Simulation summary

Task: estimate the PW6B95-D3(BJ)//ωB97X-D3(BJ) result for the homogeneous gas reaction Nb(CH₃)₃Cl₂ + SiCl₂ → Nb(SiCl₃)(CH₃)₃Cl (bond insertion) (remark: the same calculation in ωB97M-V missed its lab check on transition metals' reaction enthalpies).
Answer: reaction enthalpy at 298 K -99.0 kJ/mol